Compound, Symmetry, Theory, Result
Cr2VS4, Cm, DFT (r2SCAN), calculated Eg 0.3 eV
ScPt2Zn3, P6/mmm, DFT (r2SCAN), "free-carrier plasma frequency 6.21 eV; vF,rms 6.74 ×10⁵ m/s; ρλ 9.64 ×10⁻¹⁶ Ω m²; minimum unscreened plasma frequency 5.08 eV; max. plasma freq. 8.02 eV; ρλ product along the best axis 6.61 ×10⁻¹⁶ Ω m²"
MgTaV2O6, P1, r2SCAN+U, electron effective mass for density of states calculations 17 m₀; effective density of states for electrons at T = 300 K 1.8e+21 cm⁻³; energy distance to the next-lowest conduction band with the same spin orientation 0.93 eV; hole effective mass mh* 11 m₀; valence band DOS mass 12 m₀; effective density of states at the valence band edge at 300 K 1.1e+21 cm⁻³
Cs8At3Cl4, C2/m, r2SCAN+rVV10, NN Cs–Cl separation 3.50 Å; NN Cs–At separation 3.70 Å